DFT results

Formula & System & Functional & Remark & Unrelaxed removal energy of neutral Br (all atoms fixed) [eV] \\
\hline
Si(100)-(2×1), with one H on each dimer atom, then modified (H replaced by Br: 5.1 per nm²) & recoil ejection of Br from the surface, kick along the outward normal to the Br atom, which has 1 Br-Si bond to the surface and is outermost, 1.18 nm² cell at 0 K & PBEsol on r²SCAN geometries & the same calculation in r2SCAN missed its lab check on differences between elements' cohesive energies & 3.79 \\